Computed values

- ZrY2N3 (10-10) surface (space group P-3m1), 8.7 Å film: DFT-r2SCAN surface energy σ 2.4 J m⁻²